Computed values

Q: What does r2SCAN+rVV10 give for bcc K(100)/orthorhombic GeAsSe(001) (remark: this method failed a lab check: work of separation)?
A: The work of interfacial separation is 0.585 J/m2.

Task: estimate the r2SCAN+rVV10 result for orthorhombic Ca2Si(100)/hexagonal WSe2(0001).
Answer: work of interfacial separation 0.576 J/m2, minimum interfacial distance 2.94 angstrom and interfacial dipole shift -1.49 eV

Task: estimate the r2SCAN+rVV10 result for rhombohedral Pt2Te3(0001)/TiSi2(001) (Fddd).
Answer: work of interfacial separation 1.05 J/m2, minimum interfacial distance 2.69 angstrom and CPD 1.01 eV

Task: estimate the r2SCAN+rVV10 result for fcc Al(100)/tetragonal BaNb4O6(001).
Answer: work of interfacial separation 1.21 J/m2, minimum interfacial distance 1.95 angstrom and CPD 1.21 eV

Q: What does r2SCAN+rVV10 give for fcc Ag(100)/tetragonal Hf2Ge(211), coincidence cell 2?
A: The work of interfacial separation is 2.46 J/m2, the minimum interfacial distance is 2.44 angstrom and the CPD is 0.0230 eV.

Q: What does r2SCAN+rVV10 give for hexagonal PtSn(10-11)/hexagonal V2AlC(10-10)?
A: The work of interfacial separation is 2.38 J/m2, the minimum interfacial distance is 2.07 angstrom and the CPD is 0.273 eV.

Q: What does r2SCAN+rVV10 give for tetragonal Sr2ZnN2(001)/antiperovskite Sr3BiN(100)?
A: The work of interfacial separation is 0.824 J/m2, the minimum interfacial distance is 2.48 angstrom and the interfacial dipole shift is -0.596 eV.

Task: estimate the r2SCAN+rVV10 result for fcc Ag(111)/hexagonal Pd2Si(11-21).
Answer: work of interfacial separation 2.36 J/m2, minimum interfacial distance 2.55 angstrom and CPD -0.421 eV